First-principles data

Formula, Space group, Case, Functional, Mean interatomic distance between hafnium and its 4 nearest neighbouring atoms [angstrom]
orthorhombic Zr2HfTaGe4, "Pmmm, no. 47", 2 + 2 superlattice, PBE, 2.759